Formula  Symmetry  Method  Heat of formation [eV atom⁻¹]  measured
Fe₃P  #82  revPBE+D3  -0.46  formation enthalpy = -39 kcal/mol (298 K)